tetragonal KMnF3 [#140], Au_Mn center, site fraction 1/8
functional: PBEsol+DMFT
largest lasting magnetic moment of any d shell in the paramagnetic regime: 4.913 μB
largest instantaneous d-shell magnetic moment: 4.922 μB

trigonal MgPb2Se3 [#164], neutral V_Mg center, 48-site supercell, all Δμ = 0 relative to the elemental phases
functional: PET-OMat-S (machine-learned potential)
defect formation enthalpy ΔHf: 2.88 eV

hexagonal MoNiP [#189]
functional: MACE-MPA-0 (machine-learned potential)
formation energy per atom: -0.59 eV/atom

monoclinic Au3Ag2In2 [#12], (001) surface plane, film thickness 12.9 Å
functional: LDA
work function: 4.98 eV

trigonal Na3Ba3PBi2 [#157], neutral V_Bi center, 27-site supercell, all Δμ = 0 relative to the elemental phases
functional: r²SCAN
remark: doubtful
defect formation enthalpy ΔHf: 3.78 eV

cubic V6MnIn [#200], neutral Vac_Mn center, 32-site supercell, all Δμ = 0 relative to the elemental phases
functional: r²SCAN
defect formation enthalpy ΔHf: 2.99 eV

Sc7Te [Cmcm], I substituting for Te, 1 in 4
functional: LDA
average DOS within approximately ±0.4 eV of the Fermi level: 1.357 states/eV per atom

tetragonal Cu2Bi2O2SSe [#99], atomically thin sheet, layer number N = 1
functional: SOGGA
remark: doubtful
work function: 5.66 eV

cubic HfZrMoZn [#216], (110) surface plane, film thickness 7.0 Å
functional: GGA-PBEsol
work function: 4.32 eV

trigonal LaZrNi2Ge2 [#164]
functional: HSE
remark: doubtful: it includes the strain energy of another functional's geometry
formation energy per atom: -0.86 eV/atom

tetragonal ErAu4 [#87]
functional: r²SCAN-L
average DOS within approximately ±0.2 eV of the Fermi level: 1.331 states/eV per atom
spin polarization near the Fermi level: -78.00 %
maximum site-projected spin moment: 2.703 μB

Al2SiS [I-42d], (110) surface, 3.9 Å film
functional: GGA-PBEsol
IP: 5.28 eV

tetragonal ordered CdS0.2Se0.8 [#82]
functional: HSE
volume: 28.2 A^3/atom

monoclinic ordered Cd0.5Zn0.5S0.5Se0.5 [#6], (010) surface plane, film thickness 6.0 Å
functional: MACE-MPA-0 (machine-learned potential)
surface energy γ: 0.28 J m-2

tetragonal MgAu5Cu4 [#123], neutral V_Cu center (next to 8 Au and 6 Cu), 40-atom supercell
functional: r²SCAN-L
average DOS within approximately ±0.4 eV of the Fermi level: 0.289 states/eV per atom

tetragonal Pd4Au3Al [#139], (100) surface plane, film thickness 8.2 Å
functional: EAM (force field)
surface energy γ: 1.31 J m-2